Calculated properties

compound; system; method; remark; lowest unoccupied level of the slab (after the step, with any gaseous product gone, relative to vacuum) [eV]
(111)-oriented silicon in which every top surface atom carries one H atom; etch step (*Si)GeHF2 + HCl(g) → *SiH + GeHClF2(g) (HCl breaking the last Ge-Si back bond), 1.15 nm² surface cell; HSE06-D3(BJ)//r2SCAN+rVV10; its k-points omit Γ, so the gap may be too wide; -3.42